Computed values

Compound; Symmetry; Case; Method; Remark; Result
Ag₄Zn₂Ga₅(001) surface; No. 12; 12.6 Å thin film; r2SCAN; -; WF 4.39 eV
Pd5CuAl6; P2/m; -; PBEsol; -; average DOS within approximately ±0.4 eV of the Fermi level 0.270 states/eV per atom
ZrCrB(001) surface; No. 129; 20.1 Å thin film; PBEsol; -; average DOS within approximately ±0.2 eV of the Fermi level 0.610 states/eV per atom
Pd₃B; No. 62; Ag substituting for Pd (AgPd) (14-fold site), with 4.17% silver; MS1; -; average DOS within approximately ±0.4 eV of the Fermi level 0.375 states/eV per atom
LaInO; P4/nmm; (100) surface, 8.1 Å film; HISS+SOC; doubtful; average DOS within approximately ±0.2 eV of the Fermi level 0.432 states/eV per atom
Ba3V2O8; R-3m; P substituting for O (5-fold site), 3.12% P; vdW-DF-C09; -; "M_tot per cell 1 Bohr magnetons; largest on-site spin moment 0.630 Bohr magnetons"
AgCdHgBSe₄; No. 82; -; PBEsol; -; atomic volume 23.4 Å³/atom
TiTaFeCo(110) surface; No. 216; 6.3 Å thin film; PBEsol+DMFT; -; calculated VBM–CBM gap 0.00 eV